Computed values

Within PBEsol, monoclinic YInGa2Al2N6 (C2) is found to have a static permittivity of 11.1. Within SG4, monoclinic Ga2SeSTe (Cc) is found to have a static permittivity of 10.0. Within PBEsol, cubic KTlLiRhF6 (F-43m) is found to have a static permittivity of 12.5. Within PBEsol, tetragonal Lu2Si2O7 (P4_32_12) is found to have a static permittivity of 10.0.